{"formula": "hydroxylated bixbyite In2O3(111), with 3.4 bridging OH per nm², after adsorbing 3.4 HCl per nm²", "case": "1.78 nm² cell", "xc": "HSE06//r2SCAN+rVV10", "remark": "a rebuilt layer, which a real surface needn't reach", "shift of the vacuum level from the unmodified surface (against the potential deep in the slab) [eV]": 1.63}
{"formula": "initially clean monoclinic HfO₂(1̄11) with 1.5 × 10¹⁴ O atoms per cm² replaced, each by 2 Cl atoms", "case": "cell area 1.31 nm²", "xc": "rev-vdW-DF2//r2SCAN+rVV10", "shift of the vacuum level from the unmodified surface (against the potential deep in the slab) [eV]": 0.55}
{"formula": "fluorinated α-Al2O3(0001), with 15.3 bridging F per nm², after adsorbing 5.8 HF per nm²", "case": "1.37 nm² cell", "xc": "r2SCAN+rVV10", "remark": "a rebuilt layer, which a real surface needn't reach", "shift of the vacuum level from the unmodified surface (against the potential deep in the slab) [eV]": 0.19}
{"formula": "Si(100)(2×1)-Cl (one Cl atop each dimer atom) with 6.8 F per nm² substituted for Cl", "case": "cell area 1.18 nm²", "xc": "HSE06//r2SCAN+rVV10", "remark": "r2SCAN+rVV10 missed its lab check on level shifts", "shift of the vacuum level from the unmodified surface (against the potential deep in the slab) [eV]": 0.57}
{"formula": "Ge(100) slab with HF uptake of 1.6 molecules per square nanometre, built from the bare p(2×2) surface with buckled dimers", "case": "cell area 1.28 nm²", "xc": "HSE06//r2SCAN+rVV10", "remark": "r2SCAN+rVV10 missed its lab check on level shifts", "shift of the vacuum level from the unmodified surface (against the potential deep in the slab) [eV]": 0.59}
{"formula": "fluorinated wurtzite ZnO(0001), with 5.6 bridging F per nm², after adsorbing 0.9 HF per nm²", "case": "1.08 nm² cell", "xc": "RPBE//r2SCAN+rVV10", "remark": "a rebuilt layer, which a real surface needn't reach; the polar slab has an unscreened field", "shift of the vacuum level from the unmodified surface (against the potential deep in the slab) [eV]": -0.24}
{"formula": "rearranged, initially bare β-Si₃N₄(0001) with 5.3 N/nm² each replaced by 3 F", "case": "cell area 1.50 nm²", "xc": "r2SCAN+rVV10", "remark": "a rebuilt layer, which a real surface needn't reach", "shift of the vacuum level from the unmodified surface (against the potential deep in the slab) [eV]": 1.35}
{"formula": "pristine rutile TiO₂(110) after substitution of 2 F for each of 0.9 O/nm²", "case": "cell area 1.15 nm²", "xc": "HSE06//r2SCAN+rVV10", "remark": "a rebuilt layer, which a real surface needn't reach; sensitive to the slab's thickness", "shift of the vacuum level from the unmodified surface (against the potential deep in the slab) [eV]": 0.32}
{"formula": "a rearranged form of amorphous SiO2 with free OH, after adsorbing 4.1 HF per nm²", "case": "1.45 nm² cell", "xc": "r2SCAN+rVV10", "remark": "a rebuilt layer, which a real surface needn't reach; one patch of a glass that a learned potential made", "shift of the vacuum level from the unmodified surface (against the potential deep in the slab) [eV]": 0.15}
{"formula": "initially bare Si0.5Ge0.5(100), with buckled dimers (p(2×2)), after adsorbing 4.9 HF per nm²", "case": "cell area 1.23 nm²", "xc": "r2SCAN+rVV10", "remark": "a rebuilt layer, which a real surface needn't reach; one random arrangement of the alloy; this method missed its lab check on level shifts", "shift of the vacuum level from the unmodified surface (against the potential deep in the slab) [eV]": 0.41}
{"formula": "AlN(10-10), with one F on each top Al and one H on each top N, after replacing 4.3 N per nm² by 3 F each", "case": "cell area 0.93 nm²", "xc": "rev-vdW-DF2//r2SCAN+rVV10", "remark": "a rebuilt layer, which a real surface needn't reach", "shift of the vacuum level from the unmodified surface (against the potential deep in the slab) [eV]": -2.02}
{"formula": "rearranged, initially bare β-Ga₂O₃(010) with 2.9 O/nm² each replaced by 2 Br", "case": "cell area 1.37 nm²", "xc": "HSE06//r2SCAN+rVV10", "remark": "a rebuilt layer, which a real surface needn't reach", "shift of the vacuum level from the unmodified surface (against the potential deep in the slab) [eV]": -0.25}
{"formula": "initially bare monoclinic ZrO2(-111), after replacing 5.3 O per nm² by 2 Cl each", "case": "1.33 nm² cell", "xc": "r2SCAN+rVV10", "remark": "a rebuilt layer, which a real surface needn't reach", "shift of the vacuum level from the unmodified surface (against the potential deep in the slab) [eV]": 2.31}
{"formula": "4H-SiC(0001), with one H on each top Si atom, after adsorbing 1.0 HCl per nm²", "case": "cell area 0.98 nm²", "xc": "rev-vdW-DF2//r2SCAN+rVV10", "remark": "a rebuilt layer, which a real surface needn't reach; on the hexagonally stacked one of this polytype's two terraces; r2SCAN+rVV10 missed its lab check on level shifts", "shift of the vacuum level from the unmodified surface (against the potential deep in the slab) [eV]": 0.07}